- surface reaction SiCl<sub>2</sub>_ads → SiCl_ads + Cl_ads on single-crystal Mo(321): harmonic transition-state theory on rev-vdW-DF2 (remark: this method missed its lab check on barriers; no saddle, as the path falls straight to the products; a reactant or product has no intact minimum; further bonds break past the saddle) log10 of the reverse rate constant in s⁻¹ at 300 °C, per site at unit coverages 2.6